First-principles data

rev-vdW-DF2//r2SCAN+rVV10 run on clean Ru(0001), reaction Ir(acac)3 → C15H20IrO6* + H* (by C-H scission; Ir(acac)3 = tris(acetylacetonato)iridium), supercell area of 1.57 nm² (remark: r2SCAN+rVV10 missed its lab check on barriers) finished: transition-state energy (relative to the separated reactants) = -2.45 eV
rev-vdW-DF2//r2SCAN+rVV10 run on bare TiN(100), reaction GaMe3 → GaMe2* + Me* (GaMe3 = trimethylgallium) at a full inhibitor layer of butanethiol (bound by BuSH → C4H9S* + ½ H2; 5.6 per nm²), 1.78 nm² cell (remark: not checked against measurements; from a constrained structure, not a true saddle; the inhibitors move aside, over an unknown barrier; the reference layer relaxed to a lower form) finished: transition-state energy (relative to the separated reactants) = 3.38 eV, shift of the transition-state energy by the inhibitor (inhibited less uninhibited surface, each at its best site) = 3.31 eV
rev-vdW-DF2//r2SCAN+rVV10 run on clean W(110), reaction MoCl5 → MoCl4* + Cl* at a full inhibitor layer of acetone (bound by acetone → C3H5O* + ½ H2; 4.7 per nm²), supercell area of 1.48 nm² (remark: not checked against measurements; an unconfirmed saddle; the inhibitors move aside, over an unknown barrier) finished: transition-state energy (relative to the separated reactants) = -0.91 eV, shift of the transition-state energy by the inhibitor (inhibited less uninhibited surface, each at its best site) = 5.22 eV
optB88-vdW//r2SCAN+rVV10 run on clean Mo(110), reaction Ta(NtBu)(NMe2)3 → Ta(NtBu)(NMe2)2* + NMe2* (Ta(NtBu)(NMe2)3 = (tert-butylimido)tris(dimethylamido)tantalum) at a full inhibitor layer of butanethiol (bound by BuSH → C4H9S* + ½ H2; 5.9 per nm²), supercell area of 1.54 nm² (remark: not checked against measurements; from a constrained structure, not a true saddle) finished: transition-state energy (relative to the separated reactants) = 7.50 eV, activation barrier (from the adsorbed state) = 8.35 eV, shift of the transition-state energy by the inhibitor (inhibited less uninhibited surface, each at its best site) = 10.94 eV
optB88-vdW//r2SCAN+rVV10 run on OH-terminated amorphous SiO2 (4.1 OH nm⁻²), reaction O-[C3H9Si]* + GaCl3 → O-GaCl2* + [C3H9Si]Cl at a full inhibitor layer of (dimethylamino)trimethylsilane (bound by SiMe3(NMe2) + H* → SiC3H9* + C2H7N; 2.8 per nm²), less one molecule per cell,, supercell area of 1.45 nm² (remark: not checked against measurements; one patch of a glass that a learned potential made; the slab has a lower form) finished: transition-state energy (relative to the separated reactants) = 0.46 eV, activation barrier (from the adsorbed state) = 1.52 eV, reaction energy (from the separated reactants to the adsorbed products) = -0.34 eV, reaction energy (from the separated reactants to the separated products) = 0.15 eV
optB88-vdW//r2SCAN+rVV10 run on amorphous HfO2 with 6.7 OH per nm², reaction [C6H6N]* + HfCp(OMe)3 → OMe* + [C6H6N]Hf(C5H5)(OMe)2 (HfCp(OMe)3 = (cyclopentadienyl)trimethoxohafnium) at a full inhibitor layer of aniline (bound by aniline + OH* → C6H6N* + H2O; 4.2 per nm²), 1.19 nm² cell (remark: not checked against measurements; one patch of a glass that a learned potential made) finished: transition-state energy (relative to the separated reactants) = 0.73 eV, activation barrier (from the adsorbed state) = 1.57 eV, reaction energy (from the separated reactants to the adsorbed products) = -0.95 eV, reaction energy (from the separated reactants to the separated products) = 0.01 eV
r2SCAN+rVV10 run on bare Cu(111), reaction [C6H6N]* + NiCp2 → C5H5* + [C6H6N]Ni(C5H5) (NiCp2 = bis(cyclopentadienyl)nickel) at a full inhibitor layer of aniline (bound by aniline → C6H6N* + ½ H2; 5.4 per nm²), less one molecule per cell,, 1.48 nm² cell (remark: not checked against measurements; a higher saddle may lie on the way; a lower path may exist; an inhibitor lifts off the surface, over an unknown barrier; from a constrained structure, not a true saddle) finished: transition-state energy (relative to the separated reactants) = 2.56 eV, activation barrier (from the adsorbed state) = 3.12 eV
r2SCAN+rVV10 run on hydroxylated hexagonal La2O3(0001), with 10.0 OH per nm², reaction HfCl4 → HfCl3* + Cl* at a full inhibitor layer of butanethiol (bound by BuSH + OH* → C4H9S* + H2O; 5.8 per nm²), 1.20 nm² cell (remark: not checked against measurements; an unconfirmed saddle; the inhibitors move aside, over an unknown barrier; the slab has a lower form; the surface has many forms, and lower ones may exist) finished: transition-state energy (relative to the separated reactants) = 1.68 eV, activation barrier (from the adsorbed state) = 2.03 eV, shift of the transition-state energy by the inhibitor (inhibited less uninhibited surface, each at its best site) = 4.88 eV
rev-vdW-DF2//r2SCAN+rVV10 run on silicon (100)-(2×1) surface in which every dimer carries one NH2 group and one hydrogen atom (NH2 always on the same side of the row), reaction Si-H* + MoOCl4 → Si-MoOCl3* + HCl, supercell area of 1.18 nm² (remark: r2SCAN+rVV10 missed its lab check on barriers) finished: transition-state energy (relative to the separated reactants) = -0.29 eV